Calculated properties

r2SCAN gives Tl$_2$BiInS$_4$ (R$\bar{3}$m) an electronic permittivity of 10.57, a lowest optical vibration of 30 cm⁻¹, a highest vibration at Γ, with the longitudinal shift of 266 cm⁻¹, a largest principal refractive index of 3.36 and a mean Born charge of In of 4.26 e.

r²SCAN+U predicts that W$_3$Si$_2$O$_{13}$ (P1) has an electronic permittivity of 4.09, a lowest optical vibration of 32 cm⁻¹, a highest vibration at Γ, with the longitudinal shift of 1280 cm⁻¹, a largest principal refractive index of 2.13 and a largest principal Born charge of W of 10.82 e.